DFT results

- Sn2SbSe4 (Fdd2), (100) slab, film 3.5 angstroms in thickness: DFT (r2SCAN) density of states within about 0.2 eV of the Fermi level 0.375 states/eV per atom
- Zn3PBrI2 (Pm), substitutional gallium impurity at the zinc site (site 3 of 3), 1-in-12 replacement: DFT-PBEsol net spin moment of the cell 0.926 μB, largest spin moment on one atom 0.194 μB
- MgZrSn (P4/nmm), (100) surface, 10.2 Å film: DFT-PBEsol density of states within about 0.2 eV of the Fermi level 0.742 states/eV per atom
- TiSi2C3 (Cm), neutral titanium-site vacancy (site 2 of 2), supercell size: 48 atoms: hybrid DFT (HSE06) computed widest gap near the Fermi level 1.331 eV, computed gap between filled and empty levels 1.331 eV
- niobium pentoxide (C2/m), substitutional cobalt impurity at the niobium site, 12.5% Co-doped: DFT-PBEsol lattice constant a 8.649 Å, lattice constant b 6.547 Å, lattice constant c 5.998 Å, mean distance from the doped site to its 5 nearest neighbours 1.803 Å, change in volume per atom 0.653 %
- CaAu4Ag2 (I4/mmm), neutral gold-site vacancy, vs. pure elements, 28 atoms/cell: DFT (r2SCAN) formation energy 0.81 eV
- TiIrZn2 (F-43m), (110) slab, film 6.5 angstroms in thickness: DFT (r2SCAN) (remark: doubtful: the cell's symmetry or starting geometry may have kept it from a lower structure) work function 4.53 eV
- ZrSn2S5Se (Cm): DFT (r2SCAN) (remark: doubtful) electron effective mass 0.98 electron masses
- MgCu2In (Fm-3m), (110) slab, film 6.6 angstroms in thickness: DFT-PBEsol work function 4.35 eV
- SrAuZn2Sn (I4mm), (100) surface, 8.9 Å film: r²SCAN+SOC (remark: doubtful) density of states within about 0.2 eV of the Fermi level 0.333 states/eV per atom
- VCrMnGe (F-43m), (110) surface, 8.1 Å film: r²SCAN+rVV10 (remark: doubtful: it includes the strain energy of another functional's geometry) surface energy 2.04 J/m²
- Ag4Cu3 (C2/m): DFT (r2SCAN) lattice constant a 9.528 Å, lattice constant b 2.871 Å, lattice constant c 7.591 Å, density 9.952 g/cm³, mean distance to the nearest neighbour 2.594 Å, β of the conventional cell 91.01 °
- Pb4ZnSnHg2Te8 (C2/m): DFT (r2SCAN) mean distance from Sn to its 6 nearest neighbours 3.118 Å, mean distance from Zn to its 6 nearest neighbours 2.995 Å
- VCoGe (Pnma), (100) slab, film 8.9 angstroms in thickness: DFT (r2SCAN) computed band gap 0.00 eV
- TiMnPd14 (P4/mmm), neutral H interstitial, 32-atom cell: DFT (r2SCAN) density of states within about 0.4 eV of the Fermi level 0.910 states/eV per atom, spin polarisation near the Fermi level -8.19 %, net spin moment of the cell 10.54 μB, largest spin moment on one atom 4.242 μB
- MgB2S4 (I4/m): r²SCAN+D3(BJ)-ATM formation energy -0.80 eV per atom